Computed values

DFT (PBE) gives HfZrCN [P4/mmm] (at 4.5 GPa) (remark: without LO-TO splitting) a maximum zone-center phonon frequency (no LO-TO splitting) of 553 cm^-1.

MACE-MPA-0 (machine-learned potential) predicts that NbTaRuCo₅ [Pmm2] (remark: without LO-TO splitting) has a maximum zone-center phonon frequency (no LO-TO splitting) of 230 cm^-1.